According to HSE06 hybrid DFT, a lead-for-aluminum substitution in α-aluminum(III) oxide (lowest-energy configuration for each charge state) (remark: the supercell may bias an open shell's anisotropy; not checked against measurements) has a dE_f/dε for biaxial strain in the (001) plane, tension positive, q = 0 of -478 meV/% and a formation energy change per unit tensile strain under [100] uniaxial stress, defect charge 0 of -168 meV/%.

At the HSE06 hybrid DFT level, a defect pair of a silicon-for-germanium substitution and a gallium-for-germanium substitution in rutile germanium(IV) oxide (space group No. 136) (lowest-energy configuration for each charge state) (remark: the supercell may bias an open shell's anisotropy; not checked against measurements) shows a slope of defect formation energy vs. (001) biaxial tensile strain, charge state +1, Fermi level at VBM of -25 meV/% and a ∂E_form/∂ε for [100] uniaxial loading with free lateral relaxation, tensile strain positive, charge +1, Fermi energy at the VBM of -7 meV/%.

According to r2SCAN meta-GGA, a defect pair of a nitrogen-for-oxygen substitution and a hafnium-for-gallium substitution in beta-gallium sesquioxide (space group No. 12) (lowest-energy configuration for each charge state) (remark: the pair may not be bound; the supercell may bias an open shell's anisotropy; not checked against measurements) has a slope of defect formation energy vs. (001) biaxial tensile strain, charge state +1, Fermi level at VBM of -203 meV/% and a ∂E_form/∂ε for [100] uniaxial loading with free lateral relaxation, tensile strain positive, charge +1, Fermi energy at the VBM of -52 meV/%.

At the HSE06 hybrid DFT level, Al on Hf's site next to W on Hf's site in HfZrO4 (space group Pc) (an ordered alloy, in its lowest form at each charge) (remark: the supercell may bias an open shell's anisotropy; not checked against measurements) shows a dE_f/dε for biaxial strain in the (001) plane, tension positive, q = 0 of 105 meV/% and a formation energy change per unit tensile strain under [100] uniaxial stress, defect charge 0 of -5 meV/%.

According to r2SCAN meta-GGA, Zn on Cu's site next to interstitial H in Cu2O (space group Pn-3m) (in its lowest form at each charge) (remark: the supercell may bias an open shell's anisotropy; not checked against measurements) has a min. slope of formation energy vs. (001) biaxial tensile strain across orientational variants of the defect, q = +1, EF = VBM of -25 meV/%, a maximum dE_f/dε over defect orientations for biaxial tensile strain in the (001) plane, q = +1, EF at the VBM of 22 meV/%, a dE_f/dε for uniaxial stress ∥ [110] (ε > 0 in tension, q = +1, EF = E_VBM, min. over orientations) of -8 meV/% and a strain coefficient of the formation energy (tension positive) for uniaxial loading along [110] with free lateral relaxation, most positive over orientations, charge +1, Fermi level at EV of 11 meV/%.

At the r2SCAN meta-GGA level, a defect pair of a lithium-for-magnesium substitution and a boron-for-magnesium substitution in magnesium monoxide (lowest-energy configuration for each charge state) (remark: the supercell may bias an open shell's anisotropy; not checked against measurements) shows a min. slope of formation energy vs. (001) biaxial tensile strain across orientational variants of the defect, q = -1, EF = VBM of -25 meV/%, a maximum dE_f/dε over defect orientations for biaxial tensile strain in the (001) plane, q = -1, EF at the VBM of 7 meV/%, a dE_f/dε for uniaxial stress ∥ [110] (ε > 0 in tension, q = -1, EF = E_VBM, min. over orientations) of -45 meV/% and a strain coefficient of the formation energy (tension positive) for uniaxial loading along [110] with free lateral relaxation, most positive over orientations, charge -1, Fermi level at EV of 43 meV/%.

According to HSE06 hybrid DFT, a defect pair of a titanium-for-hafnium substitution and a silicon-for-hafnium substitution in m-hafnium(IV) oxide (lowest-energy configuration for each charge state) (remark: the supercell may bias an open shell's anisotropy; not checked against measurements) has a slope of defect formation energy vs. (001) biaxial tensile strain, charge state -1, Fermi level at VBM of 139 meV/% and a ∂E_form/∂ε for [100] uniaxial loading with free lateral relaxation, tensile strain positive, charge -1, Fermi energy at the VBM of 11 meV/%.

According to DD-r2SCAN, a defect pair of an oxygen monovacancy and a titanium-for-hafnium substitution in hafnon (hafnium(IV) silicate) (lowest-energy configuration for each charge state) (remark: the supercell may bias an open shell's anisotropy; not checked against measurements) has a slope of defect formation energy vs. (001) biaxial tensile strain, charge state +1, Fermi level at VBM of 11 meV/%, a dE_f/dε for uniaxial stress ∥ [100] (ε > 0 in tension, q = +1, EF = E_VBM, min. over orientations) of -88 meV/% and a strain coefficient of the formation energy (tension positive) for uniaxial loading along [100] with free lateral relaxation, most positive over orientations, charge +1, Fermi level at EV of 98 meV/%.

At the DD-r2SCAN level, a defect pair of an yttrium-for-zirconium substitution and a magnesium-for-zirconium substitution in monoclinic zirconium(IV) oxide (lowest-energy configuration for each charge state) (remark: the supercell may bias an open shell's anisotropy; not checked against measurements) shows a dE_f/dε for biaxial strain in the (001) plane, tension positive, q = 0 of -70 meV/% and a formation energy change per unit tensile strain under [100] uniaxial stress, defect charge 0 of -83 meV/%.

At the r2SCAN meta-GGA level, a defect pair of a magnesium-for-silicon substitution and a carbon-for-silicon substitution in β-trisilicon tetranitride (space group No. 176) (lowest-energy configuration for each charge state) (remark: the supercell may bias an open shell's anisotropy; not checked against measurements) shows a slope of defect formation energy vs. (001) biaxial tensile strain, charge state -1, Fermi level at VBM of -233 meV/%, a dE_f/dε for uniaxial stress ∥ [100] (ε > 0 in tension, q = -1, EF = E_VBM, min. over orientations) of -178 meV/% and a strain coefficient of the formation energy (tension positive) for uniaxial loading along [100] with free lateral relaxation, most positive over orientations, charge -1, Fermi level at EV of 57 meV/%.

According to HSE06 hybrid DFT, a defect pair of a tungsten-for-indium substitution and a carbon-for-oxygen substitution in cubic diindium trioxide (lowest-energy configuration for each charge state) (remark: not checked against measurements) has a min. slope of formation energy vs. (001) biaxial tensile strain across orientational variants of the defect, q = +3, EF = VBM of -95 meV/%, a maximum dE_f/dε over defect orientations for biaxial tensile strain in the (001) plane, q = +3, EF at the VBM of -3 meV/%, a dE_f/dε for uniaxial stress ∥ [110] (ε > 0 in tension, q = +3, EF = E_VBM, min. over orientations) of -56 meV/% and a strain coefficient of the formation energy (tension positive) for uniaxial loading along [110] with free lateral relaxation, most positive over orientations, charge +3, Fermi level at EV of 26 meV/%.

At the r2SCAN meta-GGA level, Y on Ca's site next to interstitial F in CaF2 (space group Fm-3m) (in its lowest form at each charge) (remark: the supercell may bias an open shell's anisotropy; not checked against measurements) shows a min. slope of formation energy vs. (001) biaxial tensile strain across orientational variants of the defect, q = +1, EF = VBM of -52 meV/%, a maximum dE_f/dε over defect orientations for biaxial tensile strain in the (001) plane, q = +1, EF at the VBM of -47 meV/%, a dE_f/dε for uniaxial stress ∥ [110] (ε > 0 in tension, q = +1, EF = E_VBM, min. over orientations) of -30 meV/% and a strain coefficient of the formation energy (tension positive) for uniaxial loading along [110] with free lateral relaxation, most positive over orientations, charge +1, Fermi level at EV of 5 meV/%.

At the HSE06 hybrid DFT level, a defect pair of hydrogen at an interstitial site and a tin-for-silicon substitution in alpha-quartz silicon(IV) oxide (space group No. 154) (lowest-energy configuration for each charge state) (remark: the supercell may bias an open shell's anisotropy; not checked against measurements) shows a dE_f/dε for biaxial strain in the (001) plane, tension positive, q = 0 of -132 meV/%, a strain derivative of the defect formation energy for uniaxial stress along [100] (tensile strain positive), charge state 0, minimum over defect orientations of -78 meV/% and a strain derivative of the defect formation energy for uniaxial stress along [100] (tensile strain positive), charge state 0, maximum over defect orientations of -34 meV/%.

At the DD-r2SCAN level, a defect pair of a tin monovacancy and a niobium-for-tin substitution in rutile tin(IV) oxide (space group No. 136) (lowest-energy configuration for each charge state) (remark: the supercell may bias an open shell's anisotropy; not checked against measurements) shows a slope of defect formation energy vs. (001) biaxial tensile strain, charge state -2, Fermi level at VBM of -200 meV/%, a dE_f/dε for uniaxial stress ∥ [100] (ε > 0 in tension, q = -2, EF = E_VBM, min. over orientations) of -49 meV/% and a strain coefficient of the formation energy (tension positive) for uniaxial loading along [100] with free lateral relaxation, most positive over orientations, charge -2, Fermi level at EV of -31 meV/%.

At the HSE06 hybrid DFT level, Al on Si's site next to interstitial H in Si2N2O (space group Cmc21) (in its lowest form at each charge) (remark: the supercell may bias an open shell's anisotropy; not checked against measurements) shows a slope of defect formation energy vs. (001) biaxial tensile strain, charge state +1, Fermi level at VBM of -31 meV/% and a ∂E_form/∂ε for [100] uniaxial loading with free lateral relaxation, tensile strain positive, charge +1, Fermi energy at the VBM of -12 meV/%.

At the HSEsol level, Hf on Al's site next to a vacancy of La in rhombohedral LaAlO3 (space group R-3c) (in its lowest form at each charge) (remark: rough, as the host's stress is far from linear; the supercell may bias an open shell's anisotropy; not checked against measurements) shows a slope of defect formation energy vs. (001) biaxial tensile strain, charge state -1, Fermi level at VBM of -207 meV/%, a dE_f/dε for uniaxial stress ∥ [100] (ε > 0 in tension, q = -1, EF = E_VBM, min. over orientations) of -184 meV/% and a strain coefficient of the formation energy (tension positive) for uniaxial loading along [100] with free lateral relaxation, most positive over orientations, charge -1, Fermi level at EV of 41 meV/%.